formula  space group  system  method  result
Ga2AsSb  I-42d  (110) surface, 4.2 Å film  TASK  ionisation energy 5.21 eV
Ra2CuInO4  P4/mmm  Ga substituting for In, 1 in 4  HSE06 hybrid DFT  calculated largest gap near EF 2.683 eV; calculated energy gap between occupied and unoccupied states 2.683 eV
NbS2H  R3m  -  HSE06+D3  cell length a 3.297 Å; lattice parameter c 18.92 Å; ρ 4.420 g cm⁻³; average distance from each atom to its closest neighbor 2.200 Å; mean interlayer distance 6.308 Å
CuAuAg7  P312, trigonal  -  EAM (force field)  polycrystalline transverse sound velocity 1.747 km/s; Debye characteristic temperature from elastic data 230.0 K
CaZn3Ge2(110) surface  C2/m, monoclinic  thickness t = 7.8 Å  r2SCAN meta-GGA  electron work function 3.22 eV
NaTiAlTaO6  R3, rhombohedral  -  HSE06 hybrid DFT  net magnetization 0.10 μB per atom
InSbSeTe2  R-3m  sheet, 1 layer  r2SCAN+rVV10  calculated lowest direct bandgap 0.938 eV
Y6P5As  C2/m, monoclinic  Ar_i⁰, 36 atoms per supercell  SCAN+rVV10  density of states N(E) averaged over approximately EF ± 0.4 eV 0.079 states/eV per atom